Computed values

## Ga2O3 in the amorphous state, Ga atom (bonded to 4 O; 2.63 Å from the defect) at interstitial H (charge -1; as H on metal; nearest metals Ga at 1.5 Å, Ga at 2.6 Å, Ga at 2.6 Å, Ga at 2.7 Å and Ga at 3.4 Å)
LAK on r2SCAN geometries results
remark: such values missed their lab check; a learned potential made the glass; usually not the lowest form at this charge
⁷¹Ga quadrupole coupling constant (C_Q): -17.6 MHz

## amorphous Ga-Zn-O with Ga:Zn = 2:1, Ga atom (with a share of the trapped electrons; neighbours O at 1.87, 1.89 and 1.91 Å; nearest metal Ga at 2.42 Å; 1.74 Å from the defect) at an O vacancy holding one H (charge -1; as H on metal; the missing O was bonded to 3 Ga; nearest metals Ga at 1.5 Å, Ga at 1.7 Å, Ga at 2.1 Å, Zn at 3.6 Å and Ga at 3.6 Å)
r2SCAN ΔSCF results
remark: not checked against measurements; a learned potential made the glass; metals trap two of the electrons; without the cell's charged background, about 0.2 eV higher per unit of positive charge
Ga 2p XPS binding energy shift vs. the mean over Ga atoms in the defect-free film: -0.77 eV

## HfSiO4 (I41/amd, no. 141), Zn at the Hf position (Zn_Hf), net spin moment: 2 μB for charge +2, 1 μB for charge +1
HSE06 results
remark: the same atoms are lower as another defect
ΔQ in the one-dimensional configuration coordinate diagram (+2/+1): 2.91 amu^½ Å
largest atomic displacement between the +2 and +1 charge states: 0.21 Å

## monoclinic ZrO2(001) hydroxylated to 7.5 bridged OH groups/nm², C atom (in C9H24N3Zr; bonded to 3 H and C; one of 3 alike) of the adsorbed product of the step O-H* + Zr(NEtMe)4 → O-Zr(NEtMe)3* + HNEtMe, at a coverage of 0.93/nm²
PBEsol ΔSCF on r2SCAN+rVV10 geometries results
remark: not checked against measurements; the product may have lower forms
core-level C 1s binding-energy shift relative to C bonded to 3 H and C in gaseous Zr(NEtMe)4: -0.50 eV

## monoclinic HfO2, Cu in an interstitial position complexed with N at the O position (Cu_i–N_O), charge +1, spin 1/2, on the O site with 3 Hf at a mean 2.08 Å, about C1 symmetry, nucleus: N with 1 Cu at 1.90 Å and 3 Hf at 2.09 to 2.14 Å, part of the defect, 1.9 Å from the atom with the most spin
DD-PBE0 on HSE06 geometries results
isotropic ¹⁴N hfcc: 8.78 MHz
¹⁴N anisotropic hyperfine constant b (A∥ = a + 2b): 7.21 MHz
¹⁴N quadrupole coupling constant e²qQ/h: 2.88 MHz
Voronoi spin population of the atom: 0.142 electrons

## isolated GeO2(100) slab of 12 cation planes built from the α-PbO2-like Pbcn phase, indices based on a 4.3 × 5.3 × 4.8 Å unit cell, bare surfaces
r2SCAN+rVV10 results
remark: this method missed its lab check
relative change in interlayer spacing from the bulk value for cation layers 1 and 2 (layer 1 at the surface, mean of the two faces): -1.6 %
relative change in interlayer spacing from the bulk value for cation layers 2 and 3 (layer 1 at the surface, mean of the two faces): -0.2 %
relative change in interlayer spacing from the bulk value for cation layers 3 and 4 (layer 1 at the surface, mean of the two faces): 0.2 %
relative change in interlayer spacing from the bulk value for cation layers 4 and 5 (layer 1 at the surface, mean of the two faces): 0.1 %
relative change in interlayer spacing from the bulk value for cation layers 5 and 6 (layer 1 at the surface, mean of the two faces): 0.1 %
relative change in interlayer spacing from the bulk value for cation layers 6 and 7 (layer 1 at the surface, mean of the two faces): 0.1 %

## encounter complex in the gas-phase protolytic reaction of Al(C2H5)Cl2 with HCl yielding AlCl3 and C2H6, S = 0
PBE0-D3(BJ)//ωB97X-D3(BJ) results
remark: not checked against measurements
relative enthalpy at 298 K (vs. separated reactants): -32.3 kJ/mol

## bare Co(0001) surface, O atom (in CO; bonded to C; one of 2 alike) of the adsorbed product of the step Co(C5H5)(CO)* → Co(C5H5)* + CO* (earlier: CoCp(CO)2 dissociates at its bond to CO), at a coverage of 1.19/nm²
r2SCAN+rVV10 results
remark: the product may have lower forms
length of the O–C bond: 1.15 Å
height z (z = 0 at the top heavy atom of the adsorbate-free surface): 3.0 Å

## amorphous In-Ga-Zn oxide (In:Ga:Zn = 3:1:1), Ga atom (bonded to 5 O at 1.84 to 2.02 Å), defect-free, quenched sample 8
r2SCAN results
remark: such values missed their lab check; a learned potential made the glass
⁷¹Ga quadrupole coupling constant (C_Q): 12.8 MHz
ηQ: 0.74

## Rh (Fm-3m, no. 225), [211] tensile deformation with full transverse and shear relaxation
r2SCAN results
remark: run without spin, though a magnetic state lies lower at the highest stress; past the first instability in r2SCAN
transverse strain ε⊥ orthogonal to [01-1] and the load under an applied tensile strain of 10%: -2.3 %
transverse strain ε⊥ orthogonal to [01-1] and the load under an applied tensile strain of 12.5%: -3.0 %
transverse strain ε⊥ orthogonal to [01-1] and the load under an applied tensile strain of 15%: -3.9 %
transverse strain ε⊥ orthogonal to [01-1] and the load under an applied tensile strain of 17.5%: -4.8 %

## V_N near the SiO2/GaN(1-100) interface, 1.7 Å into the GaN from interface 1, total charge +1, reaction: the N vacancy + H2 → 2 H on its cations
r2SCAN + harmonic transition-state theory results
remark: one path at one site in one model; may include a change elsewhere in the stack; only H's modes are counted, with one too many at the saddle; no tunnelling; not checked against measurements
kr,H/kr,D at 125 °C: 0.9
kr,H/kr,D at 400 °C: 0.9

## amorphous SiO2 surface at a coverage of 4.1 OH per nm², C atom (in C6H18N3Ta; bonded to 3 H and N; one of 6 alike) of the adsorbed product of the step O-H* + O-Ta(NMe2)4* → (O)2Ta(NMe2)3* + HNMe2 (earlier: Ta(NMe2)5 binds at O-H and loses NMe2 as HNMe2), at a coverage of 0.69/nm²
r2SCAN on r2SCAN+rVV10 geometries results
remark: one small patch, and a learned potential made the glass; the surface is metastable, as it has a lower form; the product may have lower forms
ground-state Bader charge of C: 0.42 e
q_Bader(C) with the core hole (hole charge included): -0.74 e
change in adsorbate Bader electron population from the ground state to the core-hole state (overestimates electron transfer): 0.09
range of initial-state C 1s core-level shifts among like atoms (max − min): 0.40 eV

## GaSb (F-43m), under a constant hydrostatic pressure of 4 GPa, in tension along [100], other stresses relaxed, stress and strain counted from the hydrostatic state
RPBE results
true stress at 1% tensile strain: 0.57 GPa
true stress at 2.5% tensile strain: 1.48 GPa
true stress at 5% tensile strain: 3.02 GPa
true stress at 7.5% tensile strain: 4.63 GPa
true stress at 10% tensile strain: 6.20 GPa
true stress at 12.5% tensile strain: 7.66 GPa

## the reaction Ru(acac)2(CO)2* → Ru(acac)(CO)2* + acac* on Ru(0001) precovered with 5.0 CH3 per nm², 1.59 nm² cell, acac: acetylacetonate
rev-vdW-DF2 results
remark: this method missed its lab check on clean surfaces' barriers; the clean surface's value is doubtful
difference in gas-referenced transition-state energy between the covered and clean surfaces (covered − clean): 2.07 eV

## near-interfacial Ga_i defect in an a-Al2O3/a-InGaZn4O7 stack, 1.0 Å into amorphous InGaZn4O7 from interface 1, bonded to 5 O at charge +3 and to 3 O + 1 Zn at charge +1
HSE06 results
remark: one site in one model; the defect moves or rebonds away from this site
total spin moment in charge state +1: 0.00 μB
minimum bond length at the Ga atom (Ga–O bond), charge state +1: 1.884 Å
IAO partial charge on Ga (charge state +1): 0.35 e

## Al(C2H5)2(Cp)(ads) → Al(C2H5)(Cp)(ads) + C2H5(ads) on RuAl(110) with Al/Ru termination
rev-vdW-DF2 results
remark: this method puts whole depositions too far uphill; an adsorbate's ring lies on the surface, and has nearly left its metal
ΔrE for separately adsorbed species: -0.27 eV

## C (Fd-3m, no. 227), substitutional Hg impurity (Hg_C), charge -1, spin 1/2, about C3v symmetry, nucleus: C with 4 C at 1.52 to 1.54 Å, 3.67 Å from the atom with the most spin, mean of 3 alike
r2SCAN on HSE06 geometries results
Voronoi spin population of the atom: 0.008 electrons

## a shorted capacitor of polar (Pca21) Hf0.5Zr0.5O2 (001) between O-ended RuO2(100) electrodes, 8 cation planes thick, ordered alloy, rutile RuO2 strained to fit the film, abrupt single-domain model, polarization counted from cubic fluorite, with 1/2 O removed and 1/2 N added for each outermost cation at its top interface
r2SCAN+rVV10 results
remark: not checked against measurements; an electrode reconstructed
VTE at which both polarities are equally favorable in energy (first-order estimate): -0.54 V

## adsorbed Co(CO)4 splitting into adsorbed Co(CO)3 and adsorbed CO on the Si-terminated (111) facet of CoSi2, precovered with 3.6 CO nm⁻², 1.12 nm² of surface per periodic cell
harmonic transition-state theory on r2SCAN+rVV10//rev-vdW-DF2 results
remark: the same calculation in rev-vdW-DF2 missed its lab check on clean surfaces' barriers; the barrier may be far too high, as the top wasn't joined to the reactant; no saddle, as the path falls straight to the products; may be too fast, as any rise to the separated fragments isn't counted
base-10 logarithm of the forward reaction rate constant in s⁻¹ at 200 °C: 7.2
base-10 logarithm of the forward reaction rate constant in s⁻¹ at 300 °C: 8.3
base-10 logarithm of the forward reaction rate constant in s⁻¹ at 400 °C: 9.0

## solid Fe(C7H6N)(C5H5) (C7H6N has SMILES N#CC[c-]1cccc1), P21/c phase, molecular solid, 4 formula units in each primitive cell
rev-vdW-DF2 results
remark: this method missed its lab check on differences between like compounds; melting and decomposition are ignored; this method overstates metal-organics' vapor pressures, on average over tenfold; this functional's sublimation energies depend on the pseudopotentials
log10 of the vapor pressure in Pa at 25 °C: -1.7
log10 of the vapor pressure in Pa at 50 °C: -0.3
log10 of the vapor pressure in Pa at 100 °C: 1.8
log10 of the vapor pressure in Pa at 150 °C: 3.5
temperature at which the vapour pressure of the solid reaches 1 Torr: 381 K

## Ti-Al compound TiAl (P4/mmm, no. 123), L1₀, in-plane biaxial tension on (001) with εxx = εyy and σzz = 0, z normal to the plane
PBEsol results
remark: not checked against measurements; in r2SCAN an instability sets in before the peak
ideal biaxial tensile strength σid (first peak in true stress): 9.01 GPa
in-plane equibiaxial strain ΔL/L0 at the stress peak: 9 %

## an NbOI2-type monolayer of TiOI2, in a form that is antipolar, with alternate rows of cells reversed, on the polar form's lattice
r2SCAN results
remark: not checked against measurements
energy referenced to the polar configuration: 1.4 meV per 8-atom cell

## an As vacancy near the interface of Al2O3 on As-terminated GaAs(001), 0.7 Å into the GaAs from interface 1, the upper As-terminated (001) face of GaAs against Al2O3
HSE06 results
remark: one site in one model; includes a wider rearrangement of the stack; the defect moves or rebonds away from this site; this method missed its lab check
0/-1 CTL relative to the GaAs VBM: 0.37 eV

## Pt (Fm-3m, no. 225), type A step (close-packed edge, {100}-type riser) between (111) terraces, unreconstructed monolayer-high step modeled by a (223) vicinal slab with 11.2 Å terraces, at the Pt site having 10 neighbors within a radius of 3.32 Å
PBEsol results
atomic shift from the bulk-truncated position perpendicular to the vicinal plane (positive toward the vacuum): 0.18 Å
average change from bulk in the lengths of bonds to neighboring atoms: 0.9 %
centre of gravity of the occupied d states referenced to the Fermi energy: -2.78 eV

## hafnium zirconium oxide (HfZrO4) (Pc, no. 7), W at the Hf position complexed with Sc at the Hf position (W_Hf–Sc_Hf), polar orthorhombic phase, Hf and Zr in alternate (001) planes, charge +1, atom: O with 1 W at 1.81 Å, 1 Zr at 2.36 Å and 1 Sc at 2.38 Å, 1.8 Å from the defect
HSE06 ΔSCF on r2SCAN geometries results
remark: such values missed their lab check
O 1s binding energy shift with respect to the corresponding site in the pristine bulk: 1.18 eV
O 1s core-level shift with respect to the site-averaged pristine bulk value: 0.94 eV

## GaN (P63mc) with Cl on 1.39% of the N sites (6.1×10²⁰ cm⁻³), periodic array of neutral dopants, at the undoped r2SCAN lattice, no spin-orbit coupling
r2SCAN results
remark: the same calculation in HSE06 missed its lab check
Fermi energy referenced to the VBM: 3.633 eV
shift of the absorption edge to higher energy: 1.496 eV
electron optical effective mass: 0.466 m_e
unscreened plasma energy ħω_p: 1.90 eV

## N2* on PhEt-covered Mo(110) (1.7 PhEt nm⁻²), 1.75 nm² cell, PhEt: ethylbenzene
rev-vdW-DF2 results
remark: this method missed its lab check on clean surfaces; the search may have missed a lower arrangement of the layer
ΔE_ads (negative for stable adsorption): -1.64 eV

## unbroken Al-O bond near the Al2O3-on-4H-SiC(0001) interface, 1.3 Å into the amorphous Al2O3 from interface 1, the Si face, (0001), of 4H-SiC against Al2O3, total charge 0, reaction: among the atoms of Al-O + HF, a step that breaks O-H and forms O-H
RPBE results
remark: one path at one site in one model; not checked against measurements
initial-state energy relative to the isolated neutral site and gas-phase HF: -0.02 eV
EFS relative to neutral site + HF(g): 0.35 eV

## bare wurtzite ZnO(10-10), ordered monolayer of the alcohol C4H10O (R-OH → RO* + H*, R = butyl, H* on a surface anion), 2.98 molecules per nm², 1 per cell
rev-vdW-DF2 results
remark: this kind of calculation missed its lab check; such tilts were far too large
chain tilt with respect to the substrate normal: 74 °

## amorphous In-Zn-O with In:Zn = 2:1, Zn atom (bonded to 5 O; 3.59 Å from the defect) at interstitial H (charge -1; as H on metal; nearest metals Zn at 1.7 Å, In at 1.9 Å, In at 2.7 Å, In at 3.1 Å and In at 3.2 Å)
LAK on r2SCAN geometries results
remark: such values missed their lab check; a learned potential made the glass; usually not the lowest form at this charge
⁶⁷Zn quadrupole coupling constant (C_Q): 12.4 MHz

## cadmium selenide (CdSe) (F-43m, no. 216), [100] tensile deformation with full transverse and shear relaxation
r2SCAN results
remark: past the first instability in r2SCAN
transverse strain ε⊥ orthogonal to [010] and the load under an applied tensile strain of 42.5%: -11.7 %
transverse strain ε⊥ orthogonal to [010] and the load under an applied tensile strain of 45%: -12.2 %
transverse strain ε⊥ orthogonal to [010] and the load under an applied tensile strain of 47.5%: -13.0 %
transverse strain ε⊥ orthogonal to [010] and the load under an applied tensile strain of 50%: -13.9 %
transverse strain ε⊥ orthogonal to [010] and the load under an applied tensile strain of 52.5%: -15.8 %

## polar orthorhombic HfO2 (space group 29) with cation-site Y at 6.25% and compensating O vacancies on 1.56% of the O sublattice, (001) film, +2% biaxial strain, Hf30Y2O63 SQS cell, homogeneous polarization switching via Pbcm with O crossing the cation planes
LDA results
remark: the same calculation in r2SCAN+rVV10 missed its lab check; real films switch at far lower fields
intrinsic coercive field from the maximum slope of the switching path, forward: 17.7 MV/cm
homogeneous-switching coercive field from the path's steepest slope, backward: 17.0 MV/cm